Computed values

2H-carborundum, B4-type starting model by DFT (PBE) → energy relative to the P63mc structure 3.55 meV/atom